Calculated properties

formula, space group, system, theory, remark, result
trigonal CsLiSnCl₆(11-20) surface, P312, 6.5 Å film, DFT-HSE06, -, ionisation energy 8.3 eV
LaPtGa3, I4mm, "(100) surface, 6.5 Å film", r2SCAN+SOC, -, calculated band gap 0.0 eV
tetragonal Sc₄AgZn, P4/mmm, -, mBEEF, doubtful: it includes the strain energy of another functional's geometry, formation energy per atom -0.2 eV per atom
cubic V₆RuPd, Pm-3, "neutral vacancy on the Ru sublattice (v_Ru), 32-atom cell, from the pure elements", MS-PBEl, doubtful: it includes the strain energy of another functional's geometry, formation energy E_f 4.6 eV
RhSb3S8, R-3m, "sheet, 2 layers", r2SCAN+rVV10, -, density of states within about 0.2 eV of the Fermi energy 0.471 states/eV per atom
WSTe, -, "In dopant on a W site (In_W) (6-fold site) in a sheet, 1 in 12", DFT-HSE06, doubtful, calculated largest spacing between adjacent energy levels near the Fermi level 0.561 eV; calculated HOMO-LUMO energy gap ΔEHL 0.561 eV
triclinic GaSH, P1, "P dopant on a S site (P_S) (site 1 of 2), 1 in 8", HSE06+D3(BJ), -, calculated largest spacing between adjacent energy levels near the Fermi level 1.713 eV; calculated HOMO-LUMO energy gap ΔEHL 0.666 eV; total spin moment per cell 1 Bohr magnetons; maximum local spin moment 0.263 Bohr magnetons
tetragonal RhPt₄Al₅, P4/m, -, r2SCAN+SOC, -, density of states within about 0.2 eV of the Fermi energy 0.332 states/eV per atom